Calculated properties

Within r2SCAN+rVV10, a ferroelectric Pca2_1 Hf₀.₅Zr₀.₅O₂(001) film sandwiched between W(110) electrodes under short-circuit conditions (8 cation planes thick, ordered alloy, bcc W strained to fit the film, abrupt single-domain model, polarization counted from cubic fluorite, with 1/6 O added for each outermost cation at its top interface, polarized away from the top interface, at the interface that the polarization points toward) (remark: not checked against measurements) is found to have an area-normalised count of contacts from film hafnium to electrode tungsten of 15.1 per nm², a length of the shortest contact between hafnium in the film and tungsten in the electrode of 2.84 Å and an average Hf(film)–W(electrode) contact distance of 3.30 Å.